We ran TM on CrIr2Rh [P4/mmm] and found that its D(E) averaged from about 0.2 eV below to about 0.2 eV above E_F is 0.768 states/eV per atom, its Fermi velocity averaged over the Fermi surface is 5.267 10⁵ m/s, its degree of spin polarisation around E_F is 41.42 % and its largest local spin magnetic moment μ_spin is 1.969 μ_B.
When molybdenum diphosphide (MoP₂) [Cmc2₁] (biaxially strained by +0.8% in the (001) plane) is calculated with SG4, the D(E) averaged from about 0.2 eV below to about 0.2 eV above E_F is 0.173 states/eV per atom, the elastic strain energy is 2.138 meV per atom and the average in-plane stress (σ_xx + σ_yy)/2 (tensile > 0) is 3.112 GPa.